First-principles data

F3ISn2 [#63]; DFT-LDA; hole mass (harmonic mean over directions) 0.543 m_e
rutile tin dioxide; DFT-LDA; hole mass (harmonic mean over directions) 1.378 m_e
rutile (titanium dioxide), (001) in-plane biaxial strain of -0.75%; GFN1-xTB (tight binding); hole mass (harmonic mean over directions) 0.827 m_e; energy relative to the unstrained cell 0.819 meV/atom; mean in-plane stress, positive in tension -1.900 GPa [experiment: unstrained TiO2 (anatase, I41/amd): hole mass = 0.8 m_e]
AgCl2Li [#166], -1% uniaxial deformation along [0001]; PBE+D3(BJ); hole mass (harmonic mean over directions) 0.996 m_e; energy relative to the unstrained cell 0.217 meV/atom; uniaxial stress, positive in tension -0.358 GPa
AlGaP2 [#160]; GLLB-SC; hole mass (harmonic mean over directions) 0.294 m_e
SnWO5 [Pm], +0.5% biaxial strain in the (001) plane; DFT (PBEsol) (remark: doubtful); hole mass (harmonic mean over directions) 2.117 m_e
Mn2MoO7Ti [#8]; mBJ (remark: doubtful); hole mass (harmonic mean over directions) 1.525 m_e
BaSrHf2O6 [Amm2], +2% biaxial strain in the (001) plane, other dimensions held; mBJ (remark: doubtful); hole mass (harmonic mean over directions) 1.500 m_e
BGa2InN4 [#156]; rev-vdW-DF2; hole mass (harmonic mean over directions) 0.596 m_e
Hf2SSe3 [#156]; optB88-vdW; hole mass (harmonic mean over directions) 0.267 m_e
AlGa4P5 [#160], +2.25% [11-20]/[1-100] shear strain; vdW-DF-C09; hole mass (harmonic mean over directions) 0.228 m_e; energy relative to the unstrained cell 1.758 meV/atom; shear stress 1.192 GPa
In2GaAlO6 [R3]; mBJ; hole mass (harmonic mean over directions) 2.132 m_e
O6Si2Zr [#21], at a pressure of 6 GPa; LAK (remark: doubtful); hole mass (harmonic mean over directions) 1.709 m_e
AgTlTeO3 [Iba2]; DFT (PBE); hole mass (harmonic mean over directions) 4.250 m_e
CdCl2-type nickel chloride [#166]; rev-vdW-DF2; hole mass (harmonic mean over directions) 1.251 m_e; largest spin moment on one atom 1.423 μB [experiment: ordered moment = 2.11 μB (CdCl2 type, for Ni)]
tantalum pentoxide (Ta2O5) [#59], -1% uniaxial deformation along [001]; DFT (PBE); hole mass (harmonic mean over directions) 2.198 m_e; energy relative to the unstrained cell 1.741 meV/atom; uniaxial stress, positive in tension -4.481 GPa
Rb3CuO2 [P21/c]; DFT (PBEsol) (remark: doubtful); hole mass (harmonic mean over directions) 9.257 m_e
LiNaS2 [#187]; DFT (PBEsol); hole mass (harmonic mean over directions) 1.450 m_e; energy relative to the P63/mmc order 31.51 meV/atom
AlBN2 [#51], at a pressure of 4.5 GPa; r2SCAN meta-GGA; hole mass (harmonic mean over directions) 1.418 m_e
Cd2HgTe3 [#119], (001) biaxial strain, ε_∥ = -2.4%, ε_⊥ = 0; DFT (PBEsol) (remark: doubtful: the gap is so narrow that the bands may be inverted); hole mass (harmonic mean over directions) 0.057 m_e
magnesium metagermanate (MgGeO3) [#155]; DFT (PBEsol) (remark: doubtful); hole mass (harmonic mean over directions) 2.586 m_e
MoSe2Te2W [#187], (0001) in-plane biaxial strain of +1.2%; rev-vdW-DF2; hole mass (harmonic mean over directions) 0.615 m_e; energy relative to the unstrained cell 3.557 meV/atom; mean in-plane stress, positive in tension 2.109 GPa
aluminum chloride (AlCl3) [#12], at a pressure of 2 GPa; r2SCAN meta-GGA; hole mass (harmonic mean over directions) 1.363 m_e
cubic diamond (carbon), (001) in-plane biaxial strain of -1%; PBE+D4; hole mass (harmonic mean over directions) 0.330 m_e; energy relative to the unstrained cell 4.201 meV/atom; mean in-plane stress, positive in tension -12.12 GPa [experiment: C (diamond, Fd-3m): hole mass = 1.1 m_e (single crystal, 1e+16 carriers per cm³, 300 K, type IIb, p-type, optical)]
WMoS4 [Cm], -3.6% biaxial strain in the (100) plane; r2SCAN+D3(BJ); hole mass (harmonic mean over directions) 0.886 m_e; energy relative to the unstrained cell 47.34 meV/atom; mean in-plane stress, positive in tension -12.29 GPa
aluminum niobate (AlNbO4) [#115]; DFT-LDA (remark: doubtful); hole mass (harmonic mean over directions) 1.075 m_e
Mg3SSeTe [Imm2]; DFT (PBEsol) (remark: doubtful); hole mass (harmonic mean over directions) 0.706 m_e
Al5As2PSb2 [#8], +1.2% uniaxial deformation along [001]; DFT (PBE) (remark: doubtful); hole mass (harmonic mean over directions) 0.338 m_e
B2CaO6Pt [#148], (10-10) in-plane biaxial strain of +0.5%; DFT (PBE) (remark: doubtful); hole mass (harmonic mean over directions) 2.337 m_e
NaSbO3 [Cmcm]; vdW-DF2 (remark: doubtful); hole mass (harmonic mean over directions) 1.579 m_e
GeSc2Se2Te2 [#44]; RPBE (remark: doubtful); hole mass (harmonic mean over directions) 0.289 m_e
In2SeS [P-6m2]; DFT-LDA (remark: doubtful: the gap is so narrow that the bands may be inverted); hole mass (harmonic mean over directions) 0.088 m_e